DFT results

1. LaCu2Si2 [I4/mmm], (100) surface, 4.2 Å film: PBEsol (remark: doubtful: it includes the strain energy of another functional's geometry) specific surface energy 1.74 J/m^2